Simulation summary

| compound | space group | case | method | remark | result |
|---|---|---|---|---|---|
| PdSi | Pnma | (100)-oriented surface, MnP-type structure, axes b < a < c, 16.7 Å slab, a corrugated cut whose sides interlock by 0.03 Å, with Pd outermost on both sides, reconstructed in a cell of 6.13 × 6.91 Å, for the Pd atom 0.77 Å below the outermost atom | r2SCAN meta-GGA | - | Bader charge -0.41 e; minimum Pd-Si distance 2.443 Å |
| AlP | F-43m | (111)-oriented surface, stepped cleavage, slab 19.0 Å thick, in-plane lattice vectors of 7.74 and 7.74 Å at 60° to each other, top phosphorus atom of one face | r2SCAN meta-GGA | may depend on the slab's thickness | Bader charge -1.99 e; minimum P-Al distance 2.284 Å |
| ZrC | Fm-3m | (111)-oriented surface, 16.3 Å slab, with a stepped cut in a cell of 6.66 × 6.66 Å at 60°, for the outermost C atom | r2SCAN meta-GGA | may depend on the slab's thickness; r2SCAN probably overstates the clean faces' magnetism; the clean faces are a reconstruction, which may need heat to form | Bader charge -0.92 e |
| ZrN | Fm-3m | (210)-oriented surface, 15.4 Å slab cut with a step profile, in-plane cell lengths 4.59 and 10.25 Å, N lying 0.88 Å inward of the outermost atom | r2SCAN meta-GGA | r2SCAN probably overstates the clean faces' magnetism | Bader charge -1.87 e; minimum N-Zr distance 2.089 Å; on-site magnetic moment m 0.00 Bohr magnetons |
| AlN | P63mc | (01-12) surface, wurtzite structure, 18.3 Å slab, with a stepped cut in a cell of 6.21 × 7.96 Å at 67°, on one of the slab's two faces, for the N atom 1.20 Å below the outermost atom | r2SCAN meta-GGA | may depend on the slab's thickness | Bader charge -2.38 e; minimum N-Al distance 1.844 Å |
| BN | F-43m | (100)-oriented surface, 18.0 Å slab with stepped termination, surface cell a = 5.11 Å, b = 5.11 Å, outermost B site | r2SCAN meta-GGA | may depend on the slab's thickness | Bader charge 2.23 e; minimum B-N distance 1.416 Å |